DFT results

According to rSCAN, HgZn$_5$Se$_6$ (Pm, #6) (remark: doubtful: it includes the strain energy of another functional's geometry) has an E$_{form}$ of -0.7 eV per atom.
According to PBE+D3(BJ), hexagonal NbMo₂ReS₈ (P6̄m2) (biaxial ε∥ = -1.6%, (0001) plane) (remark: doubtful) has a maximum atom-resolved spin moment of 0.387 μB.
According to DFT (LDA), rhombohedral diantimony triselenide has an isotropic shear modulus μ (Hill approximation) of 29.77 GPa, a Young's modulus E in the Hill approximation of 74.35 GPa, an elastic stiffness c11 of 101.5 GPa, an elastic stiffness c12 of 28.38 GPa, an elastic stiffness c13 of 32.97 GPa and an elastic stiffness c33 of 62.07 GPa.
At the DFT-r2SCAN level, ordered Cd$_{0.25}$Hg$_{0.25}$Zn$_{0.5}$S (Cm, #8) (-3.6% biaxial strain in the (010) plane) shows a lattice parameter a of 14.37 angstrom, a lattice parameter b of 4.139 angstrom, a c of 6.617 angstrom, a D$_{calc}$ of 5.439 g/cm^3, a mean nearest-neighbour (NN) spacing of 2.355 angstrom and a minimum first-shell coordination distance d$_{min}$ of Hg of 2.490 angstrom.